With PBE+D3(BJ), we obtain for ordered GaTe₀.₅Se₀.₅ [#156] a lowest optical phonon frequency at Γ (imaginary shown as negative) of 20.96 1/cm.
Calculations on neutral C on the Al site in Ta₃AlC₂ MAX phase (48-atom cell, from the pure elements) with SevenNet-l3i5 (machine-learned potential) yield a formation enthalpy of 4.55 eV.
Calculations on Sc2In2Al3GaO12 [R3] with SevenNet-0 (machine-learned potential) yield a mean atomic volume of 10.6 Å³/atom.
With GGA-PBE, we obtain for a sheet of Mo3SeS2Te3 (remark: doubtful) a conduction band minimum below the vacuum level of 4.03 eV.
With GGA-PBE, we obtain for the (010) surface of Hf2TiC3 [Cmmm] (20.3 Å film) (remark: doubtful: it includes the strain energy of another functional's geometry) a surface energy per unit area of 1.78 J m⁻².
Calculations on PtNiSi₂ (1 1 0) [#99] (6.9 Å film) with GGA-PBE (remark: doubtful) yield an average DOS within approximately ±0.2 eV of the Fermi level of 0.248 states/eV per atom.
With GGA-PBEsol, we obtain for ordered CaCl₁.₅Br₀.₅ (112̄0) [#187] (9.4 Å film) an average nearest-neighbor distance ⟨dNN⟩ of 2.646 Å, a separation of the film's two opposite outermost atomic planes of 8.711 Å and a minimum interatomic distance of 2.551 Å.
Calculations on ordered GaHf₀.₅Zr₀.₅P₂F [#44] with LDA (remark: doubtful: it includes the strain energy of another functional's geometry) yield a formation energy per atom of -1.04 eV/atom.